First-principles data

| crystal | case | method | remark | result |
|---|---|---|---|---|
| freestanding (101)-oriented HfO<sub>2</sub> thin film 8 cation layers thick, cut from the ferroelectric orthorhombic Pca2_1 phase | polar axis along c, under +3% biaxial strain, 1 OH⁻ adsorbed on the positive surface and 1 H⁺ on the negative surface per 39 Å² cell | r2SCAN+rVV10 | not checked against measurements; the bare film is only metastable | H<sub>2</sub>O adsorption energy per pair of charges placed on the faces, relative to the clean slab (negative if exothermic) -2.904 eV |
| freestanding (101)-oriented Hf<sub>0.5</sub>Zr<sub>0.5</sub>O<sub>2</sub> thin film 8 cation layers thick, cut from the ferroelectric orthorhombic Pca2_1 phase | polarization along the c axis, alternating Hf/Zr layers, coverage of 3 NH<sub>3</sub> per 37 Å² on each surface | r2SCAN on r2SCAN+rVV10 geometries | not checked against measurements; includes the effect of the field from its faces' net charge; the bare film is only metastable; it may have no barrier to the lower form; only metastable | ΔE<sub>ads</sub> per NH<sub>3</sub> vs. the bare slab (exothermic if negative) -1.026 eV |
| freestanding (001)-oriented ZrO<sub>2</sub> thin film 2 cation layers thick, cut from the ferroelectric orthorhombic Pca2_1 phase | polarization along c, H<sub>2</sub>O adsorbed on both sides, 2 per side per 27 Å² surface cell | one-shot HSE06 on r2SCAN+rVV10 orbitals and geometries | the same calculation in r2SCAN+rVV10 missed its lab check; includes the effect of the field from its faces' net charge; it may have no barrier to the lower form; rough, as the bare film leaves this phase; only metastable | ΔE<sub>ads</sub> per H<sub>2</sub>O vs. the bare slab (exothermic if negative) -0.947 eV |